[MS-B86bl] InSbSn [F-43m, No. 216], with the lattice vectors of InSnBi: electronic DOS in a window of about ±0.2 eV centered on the Fermi energy = 0.419 states/eV per atom, mean Fermi speed = 6.456 10⁵ m/s
[GGA-PBEsol] CuHf2Mo [P4/mmm, No. 123]: electronic DOS in a window of about ±0.2 eV centered on the Fermi energy = 0.854 states/eV per atom, mean Fermi speed = 4.039 10⁵ m/s, Hill shear modulus = 57.15 GPa, Young's modulus (Voigt–Reuss–Hill average) = 151.9 GPa, C11 = 236.5 GPa, C12 = 129.3 GPa
[SG4] 1T-NiTe2 [P-3m1]: electronic DOS in a window of about ±0.2 eV centered on the Fermi energy = 0.562 states/eV per atom, mean Fermi speed = 5.809 10⁵ m/s
[HSE06] B6Ti2Zr [R-3m, No. 166], with the lattice vectors of Ti2GaB6: electronic DOS in a window of about ±0.2 eV centered on the Fermi energy = 0.108 states/eV per atom
[BLYP] AuBaGe2In [I-4m2, No. 119]: electronic DOS in a window of about ±0.2 eV centered on the Fermi energy = 0.248 states/eV per atom
[N12] Mg2NbPd3 [P4/mmm, No. 123], under biaxial strain of +2% in the (100) plane: electronic DOS in a window of about ±0.2 eV centered on the Fermi energy = 0.449 states/eV per atom, average in-plane normal stress (+ tensile, − compressive) = 4.440 GPa
[HSE06] Al3Ca3IrSi2 [P-62m, No. 189] (remark: doubtful): electronic DOS in a window of about ±0.2 eV centered on the Fermi energy = 0.588 states/eV per atom
[LDA+SOC] BaCo2Sn2 [I4/mmm]: electronic DOS in a window of about ±0.2 eV centered on the Fermi energy = 0.845 states/eV per atom, largest single-site spin moment (m_max) = 0.397 μB, maximum magnitude of the site-projected orbital moment = 0.032 μB
[LDA] Hf2NZr [Immm, No. 71]: electronic DOS in a window of about ±0.2 eV centered on the Fermi energy = 0.696 states/eV per atom, mean Fermi speed = 3.019 10⁵ m/s
[GGA-PBEsol] NTa2 [P63/mmc, No. 194]: electronic DOS in a window of about ±0.2 eV centered on the Fermi energy = 0.493 states/eV per atom
[r²SCAN] Ge2Ir3Pd3Si [Amm2, No. 38]: electronic DOS in a window of about ±0.2 eV centered on the Fermi energy = 0.406 states/eV per atom
[r²SCAN] Sn2Si7C [R3m]: electronic DOS in a window of about ±0.2 eV centered on the Fermi energy = 0.093 states/eV per atom
[r²SCAN+D3(BJ)-ATM] HfTe2S [P21/m]: electronic DOS in a window of about ±0.2 eV centered on the Fermi energy = 0.217 states/eV per atom
[r²SCAN] CSi2 [I-4m2, No. 119]: electronic DOS in a window of about ±0.2 eV centered on the Fermi energy = 0.109 states/eV per atom, Hill shear modulus = 102.7 GPa, Young's modulus (Voigt–Reuss–Hill average) = 252.7 GPa, C11 = 251.1 GPa, C12 = 73.50 GPa, C13 = 123.0 GPa
[LDA] AgSiY2 [Fm-3m, No. 225]: electronic DOS in a window of about ±0.2 eV centered on the Fermi energy = 0.849 states/eV per atom, mean Fermi speed = 2.594 10⁵ m/s
[GGA-PBEsol] Hf4Mg3Zr2 [P-1, No. 2], external pressure of 2 GPa: electronic DOS in a window of about ±0.2 eV centered on the Fermi energy = 0.599 states/eV per atom
[r²SCAN] Rh3Sn [Pm-3m, No. 221], with the lattice vectors of Ni3Sn: electronic DOS in a window of about ±0.2 eV centered on the Fermi energy = 0.682 states/eV per atom, mean Fermi speed = 4.560 10⁵ m/s, Drude ħω_p (rms average over x, y and z) = 6.021 eV, product of resistivity and electron mean free path, averaged over directions = 7.663 10⁻¹⁶ Ω m²
[SCAN+rVV10] SbGa3N3As [P3m1]: electronic DOS in a window of about ±0.2 eV centered on the Fermi energy = 0.213 states/eV per atom
[HSE06] Hf2MoN [Immm, No. 71]: electronic DOS in a window of about ±0.2 eV centered on the Fermi energy = 0.529 states/eV per atom, mean Fermi speed = 3.532 10⁵ m/s
[WC] FeRhNi4 [Amm2]: electronic DOS in a window of about ±0.2 eV centered on the Fermi energy = 1.003 states/eV per atom, spin polarization ratio near the Fermi energy = -50.66 %, largest single-site spin moment (m_max) = 2.812 μB
[r²SCAN] N2ScTa [P63/mmc, No. 194]: electronic DOS in a window of about ±0.2 eV centered on the Fermi energy = 0.019 states/eV per atom
[r²SCAN+SOC] AlIn4N2Sb3 [R3m, No. 160]: electronic DOS in a window of about ±0.2 eV centered on the Fermi energy = 0.193 states/eV per atom
[BEEF-vdW] MoSe2TaTe2 [P3m1, No. 156], under biaxial strain of +0.8% in the (0001) plane: electronic DOS in a window of about ±0.2 eV centered on the Fermi energy = 0.500 states/eV per atom, energy relative to the unstrained structure = 1.380 meV/atom, average in-plane normal stress (+ tensile, − compressive) = 1.205 GPa
[LDA] Pd2AgSn [Fm-3m]: electronic DOS in a window of about ±0.2 eV centered on the Fermi energy = 0.396 states/eV per atom, mean Fermi speed = 9.102 10⁵ m/s